{"formula": "zinc-blende AlP", "sg": "F-43m", "case": "Sn on Al's site", "xc": "DD-RSH-CAM", "remark": "a further charge may be stable; this method missed its lab check", "maximum stable charge state [e]": 1, "lowest stable charge state q [e]": 0.00}
{"formula": "YAl₃N₄", "sg": "Cm, #8", "case": "Cu substitutional on Y (Cu_Y), chemically ordered alloy", "xc": "HSE06", "remark": "a further charge may be stable; this method missed its lab check", "maximum stable charge state [e]": 4, "lowest stable charge state q [e]": -2}
{"formula": "cubic Sc₂O₃", "sg": "Ia-3, #206", "case": "Cu substitutional on Sc (Cu_Sc), Wyckoff 8a site, 6-fold coordinated by O, mean neighbour distance 2.12 Å", "xc": "r²SCAN with HSE06 band edges", "remark": "the carriers may be the host's own; a charge may not be stable; this method missed its lab check", "maximum stable charge state [e]": 2}
{"formula": "C-type Y₂O₃", "case": "Au interstitial (Auᵢ)", "xc": "r²SCAN with HSE06 band edges", "remark": "a lower state may be missing; the carriers may be the host's own; a charge may not be stable; a further charge may be stable", "maximum stable charge state [e]": 4}
{"formula": "HfSiO4", "sg": "I41/amd", "case": "F on O's site", "xc": "r²SCAN with HSE06 band edges", "remark": "this method missed its lab check", "maximum stable charge state [e]": 1, "lowest stable charge state q [e]": -1}
{"formula": "cubic CdS", "sg": "F-43m, #216", "case": "F interstitial (Fᵢ)", "xc": "HSE06", "remark": "a lower state may be missing; this method missed its lab check", "maximum stable charge state [e]": 1, "lowest stable charge state q [e]": -1}
{"formula": "B-Ta₂O₅", "sg": "C2/c, #15", "case": "Mo interstitial (Moᵢ)", "xc": "HSE06", "remark": "a lower state may be missing; a further charge may be stable; this method missed its lab check", "maximum stable charge state [e]": 6, "lowest stable charge state q [e]": 0.00}
{"formula": "B-Nb₂O₅", "case": "P substitutional on Nb (P_Nb)", "xc": "HSE06", "remark": "the carriers may be the host's own; a charge may not be stable", "maximum stable charge state [e]": 4}
{"formula": "rutile TiO₂", "case": "Gd substitutional on Ti (Gd_Ti)", "xc": "HSE06", "remark": "not checked against measurements", "maximum stable charge state [e]": 1, "lowest stable charge state q [e]": -1}
{"formula": "alpha-Ga₂O₃", "case": "Ti interstitial (Tiᵢ)", "xc": "r²SCAN with HSE06 band edges", "remark": "a lower state may be missing; the guest may have taken a host atom's site; a further charge may be stable", "maximum stable charge state [e]": 4}
{"formula": "polar orthorhombic HfO₂", "sg": "Pca2₁, #29", "case": "Mg interstitial (Mgᵢ)", "xc": "DD-RSH-CAM", "remark": "the carriers may be the host's own; a lower state may be missing; a further charge may be stable; this method missed its lab check", "maximum stable charge state [e]": 2, "lowest stable charge state q [e]": 0.00}
{"formula": "baddeleyite (ZrO₂)", "case": "Li substitutional on Zr (Li_Zr)", "xc": "HSE06", "remark": "a further charge may be stable", "maximum stable charge state [e]": 1, "lowest stable charge state q [e]": -3}